DFT results

Compound & Symmetry & System & Theory & Ionization potential [eV] \\
\hline
(010) monoclinic CdGePAs surface & #9 & 4.1 Å film & PBEsol & 5.47 \\